Simulation summary

orthorhombic Cu2PtO3 in Cccm; r²SCAN+U; net spin moment 0.0 μB per atom
trigonal Re3OsCu in P-3m1; r²SCAN; net spin moment 0.0 μB per atom
Mg5ZnSb4 in I212121; r²SCAN; net spin moment 0.0 μB per atom
ScZr3Ru4 in R-3m; r²SCAN; net spin moment 0.0 μB per atom
orthorhombic LiRaN in Pnma; r²SCAN+rVV10; net spin moment 0.0 μB per atom
D03 tricopper antimonide; r²SCAN; net spin moment 0.0 μB per atom
rhombohedral HgNiO2 in R-3m; r²SCAN+U; net spin moment 0.0 μB per atom
tetragonal AgGaSi2P4 in I-4; r²SCAN+rVV10; net spin moment 0.0 μB per atom
cubic ZrRuRhAl in F-43m; r²SCAN; net spin moment 0.0 μB per atom
Hf3Ti in P-6m2; r²SCAN; net spin moment 0.0 μB per atom
rock-salt InAs in Fm-3m; r²SCAN; net spin moment 0.0 μB per atom
As2Se5 in Fdd2; r²SCAN+rVV10; net spin moment 0.0 μB per atom
orthorhombic ZrTi2O in Cmmm; r²SCAN+rVV10; net spin moment 0.0 μB per atom
MgZnSeS in P3m1; HSE; net spin moment 0.0 μB per atom
orthorhombic FeBe2Al4 in Cmcm; r²SCAN; net spin moment 0.0 μB per atom
tetragonal SrThP2 in I41/amd; r²SCAN+rVV10; net spin moment 0.0 μB per atom